Simulation summary

Crystal & Symmetry & System & Theory & Remark & Result & experiment \\
\hline
unimolecular decomposition of C$_2$F$_3$Br(g) to C$_2$F$_3$(g) and Br(g) & - & parent molecule: bromotrifluoroethylene & r2SCAN-D4//ωB97X-D3(BJ) & not checked against measurements & bond dissociation energy at 0 K 3.41 eV & - \\
amorphous Al2O3 with 7.2 OH per nm² & - & reaction Hf(NEtMe)4 → Hf(NEtMe)3* + NEtMe* (Hf(NEtMe)4 = tetrakis(ethylmethylamido)hafnium), 2.22 nm² cell & optB88-vdW//r2SCAN+rVV10 & not checked against measurements; one patch of a glass that a learned potential made; the slab has a lower form & reaction energy (from the separated reactants to the adsorbed products, with the surface annealed) -1.71 eV & - \\
α-cristobalite SiO$_2$(101) surface with 4.9 NH$_2$ groups per nm² & - & reaction N-H* + SiMe3(NMe2) → N-SiMe3* + HNMe2 (SiMe3(NMe2) = (dimethylamino)trimethylsilane), 1.63 nm² supercell & HSE06-D3(BJ)//r2SCAN+rVV10 & not checked against measurements; the slab has a lower form; the surface is metastable, as it has a lower form & reaction energy (from the separated reactants to the adsorbed products) -0.95 eV; reaction energy (from the separated reactants to the separated products) -0.53 eV; desorption energy of the gaseous product 0.42 eV & - \\
Fe (iron) & Im-3m & - & r²SCAN & - & lattice constant a 2.862 Å & a = 2.866 Å (bcc, ferrite phase in carbon steel) \\
the reaction SiH3I* → SiH3* + I* on Si-terminated TiSi(210) (axes b < c < a) & - & - & RPBE//rev-vdW-DF2 & it probably has a faster way to split & activation barrier from the adsorbed reactant 0.03 eV; energy of the transition state relative to the gas-phase reactant -0.72 eV & - \\
dissociative ionization of gas-phase IrOF$_2$ by electron impact to give IrOF⁺ + F + 2e⁻ & - & - & ωB97M-V//ωB97X-D3(BJ) & not checked against measurements & thermochemical threshold energy at 0 K 13.84 eV & - \\
zinc-blende gallium arsenide & - & erbium atom occupying a gallium lattice site ($\mathrm{Er_{Ga}}$), charge state 0, 1×10²⁰ defects per cm³ & r2SCAN + T-matrix and Boltzmann transport & this method missed its lab check & lattice thermal conductivity at 300 K (free paths limited by boundaries to 20 nm) 5.39 W/(m K); lattice thermal conductivity at 300 K (free paths limited by boundaries to 100 nm) 9.72 W/(m K); lattice thermal conductivity at 300 K (free paths limited by boundaries to 1000 nm) 14.6 W/(m K) & - \\
(2×1)-reconstructed Si$_{0.5}$Ge$_{0.5}$(100) with each dimer atom capped by a single H & - & C atom (in C7H7O; bonded to H and 2 C; one of 5 alike) of reacted benzaldehyde (turned into C7H7O (with H from the slab, on Si)), at a coverage of 0.82/nm² & r2SCAN+rVV10 & one random arrangement of the alloy; other products may be lower & bond length C-H 1.08 Å; bond length C-C 1.39 Å; height above the adsorbate-free surface's top heavy atom 3.0 Å & - \\
F/NiSi(010) (coverage 10.6 atoms nm⁻², clean starting surface, Pnma cell with b shortest) & - & reaction F(g) → F(surface), 1.13 nm² surface cell & RPBE//r2SCAN+rVV10 & not checked against measurements; a rebuilt layer, which a real surface needn't reach; the starting surface has a lower form & mean reaction energy (from zero up to this coverage) -4.66 eV & - \\
Si(100)-(2×1), with one F on each dimer atom & - & etch step F2(g) → F (on a further Si and a further Si) + F (on the site's own Si), with the surface's Si-Si parted (the first reaction of F2 near the Si-Si back bond of (*Si)2SiF2; once the site has reacted with 1 F2), 1.18 nm² cell & transition-state theory on r2SCAN+rVV10 & this method missed its lab check on barriers; another bond may react more easily; the saddle may be that of another motion & log10 of the rate of crossing the barrier in s⁻¹ (from the gas at 1 Torr, per free site, 25 °C) 4.9; log10 of the rate of crossing the barrier in s⁻¹ (from the gas at 1 Torr, per free site, 250 °C) 4.2; log10 of the rate of crossing the barrier in s⁻¹ (from the gas at 1 Torr, per free site, 600 °C) 3.9 & - \\
reaction AlH(Cp)* → AlH* + (Cp)* on Al-terminated Al3Ta(110) & - & - & harmonic transition-state theory on r2SCAN+rVV10//rev-vdW-DF2 & the same calculation in rev-vdW-DF2 missed its lab check on barriers; the saddle has no imaginary mode on a rigid slab & log10 of the forward rate constant in s⁻¹ (200 °C) 4.7; log10 of the forward rate constant in s⁻¹ (300 °C) 6.1; log10 of the forward rate constant in s⁻¹ (400 °C) 7.1; log10 of the backward rate constant in s⁻¹ (300 °C, per site at unit coverages) 12.4 & - \\
Cl$_2$ adsorbed on H-terminated Ge(100)-(2×1) with one H per dimer atom & - & associative (non-dissociative) adsorption at 0.78 nm⁻² & ωB97M-V//r2SCAN+rVV10 & not checked against measurements; at best metastable, as a reacted form is lower in r2SCAN+rVV10 & adsorption energy (negative if bound) -0.08 eV & - \\
Ti(NMe2)4 adsorbed on bare bixbyite Y2O3(111) & - & associative (non-dissociative) adsorption at 0.52 nm⁻² & r2SCAN+rVV10 & not checked against measurements & adsorption energy (negative if bound) -2.73 eV & - \\
amorphous InGaZnO$_4$ (a-InGaZnO$_4$) & - & O atom (bonded to 1 Ga and 2 Zn; to 1 In, 1 Ga and 2 Zn without the defect; 3.24 Å from the defect) at an O vacancy holding two H (charge +2; as one H on metal and a hydroxyl; the missing O was bonded to 3 In and 1 Zn; nearest metals In at 1.8 Å, Zn at 2.0 Å, In at 2.4 Å, In at 2.6 Å and Ga at 3.5 Å) & r²SCAN & not checked against measurements; a learned potential made the glass; includes a lasting rearrangement of the glass; without the cell's charged background, about 0.2 eV higher per unit of positive charge; with the core hole its sign may differ & initial-state O 1s binding-energy shift (relative to its element's mean in the defect-free film) 0.21 eV; initial-state O 1s binding-energy shift (relative to the same atom without the defect) -0.27 eV & - \\
amorphous In-Ga-Zn oxide (In:Ga:Zn = 1:1:4) & - & O atom (neighbours Ga at 1.94 Å (which has 4 O), Zn at 2.00 Å (4 O), Zn at 2.03 Å (4 O), Zn at 2.09 Å (4 O); 2.73 Å from the defect) at an O vacancy (charge +1; the missing O was bonded to 1 In, 1 Ga and 2 Zn; nearest metals Ga at 1.8 Å, Zn at 2.2 Å, In at 2.5 Å, Zn at 2.6 Å and Zn at 3.2 Å) & HSE06 on r2SCAN geometries & not checked against measurements; a learned potential made the glass; this form is never the stable one in HSE06 & isotropic ¹⁷O hyperfine coupling -59.2 MHz; principal ¹⁷O hyperfine value (smallest in size) -46.7 MHz; principal ¹⁷O hyperfine value (middle in size) -46.9 MHz; principal ¹⁷O hyperfine value (largest in size) -83.8 MHz & - \\
ferroelectric Pca2_1 HfO$_2$(111) film sandwiched between Ru(0001) electrodes under short-circuit conditions & - & 6 cation planes thick, hcp Ru strained to fit the film, abrupt single-domain model, polarization counted from cubic fluorite, polarized from bottom to top, with one O vacancy in the outermost layer at the bottom interface, one per 45 Å², neutral cell & LDA on r2SCAN+rVV10 geometries & not checked against measurements & vacancy formation energy (relative to O2 at 0 K, uncorrected) 3.93 eV & - \\